DFT results

amorphous In-Ga-Zn oxide (In:Ga:Zn = 3:1:2), O atom (bonded to 4 In at 2.17 to 2.34 Å), defect-free, quenched sample 4; HSE06 on r2SCAN geometries (remark: such values missed their lab check; a learned potential made the glass); oxygen-17 quadrupolar coupling C_Q: 2.36 MHz
β-Si3N4 (0001) surface with NH2 and NH densities of 6.0 and 6.0 nm⁻², respectively, reaction N-H* + AlMe3 → N-AlMe2* + CH4 (first ligand exchange), in-plane supercell area 1.50 nm²; transition-state theory on RPBE//r2SCAN+rVV10 (remark: r2SCAN+rVV10 missed its lab check on barriers); log10 r (r in s⁻¹ per free site), from the gas phase at 1 Torr and 200 °C: -7.6; log10 r (r in s⁻¹ per free site), from the gas phase at 1 Torr and 300 °C: -6.4; log10 r (r in s⁻¹ per free site), from the gas phase at 1 Torr and 400 °C: -5.6; log10 of the rate constant in s⁻¹ from the adsorbed state at 100 °C: -1.4; log10 of the rate constant in s⁻¹ from the adsorbed state at 200 °C: 1.6; log10 of the rate constant in s⁻¹ from the adsorbed state at 300 °C: 3.5
first intermediate in the aqueous cleavage of the Si-N bond of Si(NHSiH3)2(NH2)-NH2 (a cluster model of silicon nitride) by HF with H3O⁺, 3 further explicit waters, etchant at 1 mol/L, its parts already together, associative path; at this point: adduct; ωB97M-V/SMD//B3LYP-D4; Si-N WBO (bond to leaving group): 0.43; IAO charge on the central Si atom: 1.76 e; q_IAO(leaving N): -0.77 e; Wiberg bond order of the new Si–F bond: 0.44
gaseous Ta(O)H2⁺, singlet, cation of: dihydridooxotantalum; ωB97M-V//ωB97X-D3(BJ); ΔE(singlet → triplet) excluding zero-point energy: 0.17 eV
gas-phase reaction Li(NH2) → Li + NH2; ωB97M-V//PBE0-D3(BJ) (remark: not checked against measurements); bond dissociation enthalpy (BDE) at 298 K: 309.4 kJ mol⁻¹; Gibbs free energy of reaction at 298 K and 1 bar: 277 kJ mol⁻¹; Gibbs free energy of reaction at 500 K and 1 bar: 255 kJ mol⁻¹; Gibbs free energy of reaction at 700 K and 1 bar: 233 kJ mol⁻¹
stack of amorphous SiO2 between Mo(110) electrodes with 1.8 extra O atoms/nm²; LAK (remark: one small model of the interface); interfacial electron transfer into the electrode per unit area (Bader charge analysis): -4.83 per nm²
wurtzite Al0.67Sc0.33N(0001) thin-film capacitor with its top and bottom Al(111) electrodes shorted together, 8 cation planes thick, ordered alloy with zigzag chains of the rarer cation, fcc Al strained to fit the film, abrupt single-domain model, with 1/3 H added for each outermost cation at its top interface, polarized away from the top interface, planes counted from the interface that the polarization points away from; r2SCAN+rVV10 (remark: not checked against measurements; an electrode reconstructed); out-of-plane polar offset Δz(cation–anion) at cation plane 7: 0.50 Å; out-of-plane polar offset Δz(cation–anion) at cation plane 8: 0.55 Å
gas-phase electron-impact dissociative ionization H2NCH2CH2NH2 + e⁻ → H⁺ + NH2CH2CH2NH + 2e⁻, parent molecule: ethylenediamine; ωB97M-V//ωB97X-D3(BJ); thermodynamic threshold (T = 0 K): 17.64 eV
zinc and molybdenum co-doped AlN, hexagonal BN-like polymorph with planarity enforced, 12.5% and 4.17% of cation sites respectively, no applied stress, one SQS realization with cell contents Al40Zn6Mo2N48; r2SCAN+rVV10; cell volume per cation: 20.15 Å³; axial ratio: 1.285
Al5 W1 (P6322), (10-10) surface orientation, [-12-10] transport direction, no grain boundaries, purely diffuse surface scattering; r2SCAN + a Boltzmann size-effect model (remark: not checked against measurements; its bulk resistivity comes from a calculation that missed its lab check); 295 K resistivity of a 5 nm-thick film: 25.7 μΩ cm; 295 K resistivity of a 10 nm-thick film: 18.7 μΩ cm; 295 K resistivity of a 20 nm-thick film: 14.6 μΩ cm
indium gallium zinc oxide (R3m), vanadium dopant on an indium site; r2SCAN with HSE06 band edges (remark: such peaks were too low in GaN; this method missed its lab check on levels); luminescence peak if a centre of charge +2 captures an electron radiatively: 0.78 eV
As dangling bond (backed by one Al, one Ga and one In) with added H near the interface of Al2O3 on As-terminated In0.5Ga0.5As(001), 0.8 Å into In0.5Ga0.5As from its As-terminated (001) underside, which forms interface 2 with Al2O3; HSE (remark: one site in one model; a lower structure may be missing; not checked against measurements); binding energy (positive if bound) relative to interstitial H 9.1 Å into the In0.5Ga0.5As (Fermi level at the CBM of In0.5Ga0.5As): 1.28 eV